Computed values

1. the reaction RhCl(CO)2* → Rh(CO)2* + Cl* on Rh(111) precovered with 23.8 B per nm², 1.01 nm² cell: rev-vdW-DF2 (remark: the layer has a lower arrangement that the search missed; the barrier may be too high, as the path starts above the reactants' lowest state; the saddle has no imaginary mode on a rigid slab; the surface itself rearranges; the layer rearranges into a lower form than its reference) length of the breaking Rh-Cl bond in the transition state 3.00 Å, net QTAIM charge on the adsorbate in the transition state -0.69 e, change in forward activation energy on including zero-point energy 0.01 eV